Simulation summary

We ran DD-PBE0 on HSE06 geometries on the complex formed by a sulfur atom occupying a carbon lattice site and a titanium atom occupying a silicon lattice site in 4H-carborundum (4H polytype, charge +1, spin 1/2, on the quasi-cubic site of C and the quasi-cubic site of Si, about Cs symmetry, nucleus: Si with 4 C at 1.84 to 1.94 Å, 2.7 Å from the atom with the most spin, mean of 2 alike) (remark: not fully relaxed; the isotropic part lacks core polarization) and found that its isotropic ²⁹Si hyperfine coupling a is -23.5 MHz and its axial ²⁹Si hyperfine coupling b (A∥ = a + 2b) is -0.91 MHz.

We ran HSE06 on Au on Si's site next to Ga on Si's site in diamond cubic Si (Fd-3m) (charge 0, spin 1, about C3v symmetry, nucleus: Si with 3 Si at 2.34 to 2.36 Å and 1 Au at 2.42 Å, 2.42 Å from the atom with the most spin, mean of 3 alike) (remark: the ground state is unsure; the isotropic part lacks core polarization) and found that its isotropic ²⁹Si hyperfine coupling a is -41.9 MHz and its axial ²⁹Si hyperfine coupling b (A∥ = a + 2b) is -15.5 MHz.